compound; case; functional; remark; quadrupole coupling C_Q of ¹¹⁵In [MHz]
amorphous InGaZnO4 (cooled at 3 K/ps); In atom (bonded to 5 O at 2.05 to 2.18 Å), defect-free, quenched sample 3; HSE06 on r²SCAN geometries; "such values missed their lab check, which had only other elements; a learned potential made the glass"; 157